First-principles data

monoclinic TiMoSe4 (#8), two-dimensional crystal, 2-layer slab | r²SCAN+D3(BJ)-ATM | D(E) averaged from about 0.2 eV below to about 0.2 eV above E_F: 0.526 states/eV per atom
cubic HfCu2In (#225), (110) facet, thickness t = 6.7 Å | WC | D(E) averaged from about 0.2 eV below to about 0.2 eV above E_F: 0.677 states/eV per atom
tetragonal AuAg2S2 (#139) | r²SCAN | D(E) averaged from about 0.2 eV below to about 0.2 eV above E_F: 0.204 states/eV per atom
orthorhombic Pd2Ge3 (#62), (001) facet, thickness t = 9.5 Å | r²SCAN+SOC | D(E) averaged from about 0.2 eV below to about 0.2 eV above E_F: 0.304 states/eV per atom